Calculated properties

1. clean ruthenium (0001) versus OH-terminated amorphous SiO$_{2}$ (4.1 OH/nm²), initial uptake of (2,4-dimethylpentadienyl)(ethylcyclopentadienyl)ruthenium after the inhibitor 3-hexyne (100 Pa; a full layer wherever it stays), p$_{precursor}$ = 10 Pa: transition-state theory on r²SCAN+rVV10 (no better than guessing on published processes) (remark: this method missed its lab check on sticking probabilities; first steps on ideal surfaces, not a film's selectivity; one patch of a glass that a learned potential made; the limits are for a further step that takes 1 s or no time; the slab has a lower form; this approach missed its lab check on selectivity; uptake on Ru(0001) is rough; uptake on SiO2 is rough) log10 uptake-rate ratio, Ru(0001) over SiO$_{2}$, at 150 °C (lower bound) -21.3, upper limit of log10(R_Ru(0001)/R_SiO$_{2}$) for uptake at 150 °C -13.6